| Formula | System | Functional | Remark | Result |
|---|---|---|---|---|
| surface-bound SiF on the (211) facet of iridium | 1.09 nm² cell | optB88-vdW//rev-vdW-DF2 | - | coverage-dependent average formation energy per adsorbate, θ = 0.9 nm⁻², relative to HF, SiH4 and H2 in the gas phase -3.89 eV; coverage-dependent average formation energy per adsorbate, θ = 3.7 nm⁻², relative to HF, SiH4 and H2 in the gas phase -3.66 eV; coverage-dependent average formation energy per adsorbate, θ = 4.6 nm⁻², relative to HF, SiH4 and H2 in the gas phase -3.58 eV; coverage-dependent average formation energy per adsorbate, θ = 5.5 nm⁻², relative to HF, SiH4 and H2 in the gas phase -3.50 eV; coverage-dependent average formation energy per adsorbate, θ = 7.3 nm⁻², relative to HF, SiH4 and H2 in the gas phase -3.29 eV; coverage-dependent average formation energy per adsorbate, θ = 9.1 nm⁻², relative to HF, SiH4 and H2 in the gas phase -3.10 eV |
| overlayer of CN on the Mo/N-terminated (001) surface of β-Mo2N | 1.08 nm² cell | optB88-vdW//rev-vdW-DF2 | not checked against measurements | coverage-dependent average formation energy per adsorbate, θ = 0.9 nm⁻², relative to CH4, NH3 and H2 in the gas phase 1.07 eV; coverage-dependent average formation energy per adsorbate, θ = 1.9 nm⁻², relative to CH4, NH3 and H2 in the gas phase 1.12 eV; coverage-dependent average formation energy per adsorbate, θ = 3.7 nm⁻², relative to CH4, NH3 and H2 in the gas phase 1.19 eV; coverage-dependent average formation energy per adsorbate, θ = 5.6 nm⁻², relative to CH4, NH3 and H2 in the gas phase 1.39 eV; coverage-dependent average formation energy per adsorbate, θ = 7.4 nm⁻², relative to CH4, NH3 and H2 in the gas phase 1.74 eV; coverage-dependent average formation energy per adsorbate, θ = 8.3 nm⁻², relative to CH4, NH3 and H2 in the gas phase 1.91 eV |
| an adlayer of atomic Si on Si-terminated HfSi(210) (axes b < c < a) | 1.07 nm² cell | r2SCAN+rVV10//rev-vdW-DF2 | not checked against measurements; lies above a mixture of thinner and denser layers in rev-vdW-DF2 | mean energy of formation per adsorbate from SiH4(g) and H2(g) at 3.7 per nm² -0.09 eV; mean energy of formation per adsorbate from SiH4(g) and H2(g) at 5.6 per nm² -0.07 eV; mean energy of formation per adsorbate from SiH4(g) and H2(g) at 7.5 per nm² -0.10 eV; mean energy of formation per adsorbate from SiH4(g) and H2(g) at 9.4 per nm² -0.15 eV; mean energy of formation per adsorbate from SiH4(g) and H2(g) at 11.2 per nm² -0.16 eV; mean energy of formation per adsorbate from SiH4(g) and H2(g) at 13.1 per nm² -0.17 eV |
| F-covered CoSi(100) surface with Co/Si termination (atomic F adlayer) | 1.17 nm² cell | rev-vdW-DF2 | not checked against measurements; the surface itself rearranges; at best metastable in rev-vdW-DF2 | adlayer formation energy per adsorbate at 7.7/nm², with gas-phase F2 as the reference state -3.50 eV |